Compound; System; Method; Remark; ¹⁷O quadrupolar coupling constant C_Q [MHz]; EFG asymmetry parameter η
non-crystalline InGaZnO4 formed by cooling at 3 kelvin per picosecond; "O atom (bonded to 2 In and 2 Zn; 3.84 Å from the defect) at interstitial H (charge +1; as a hydroxyl; nearest metals Ga at 2.3 Å, Ga at 2.7 Å, In at 2.8 Å, Zn at 2.9 Å and In at 3.0 Å)"; r2SCAN; "such values missed their lab check; a learned potential made the glass; includes a lasting rearrangement of the glass"; 2.30; 0.78
amorphous multicomponent oxide with In, Ga and Zn cations in a mole ratio of 4:2:3; O atom (bonded to 3 In at 2.03 to 2.08 Å), defect-free, melt-quenched sample 1; r2SCAN; "such values missed their lab check; a learned potential made the glass"; 4.37; 0.43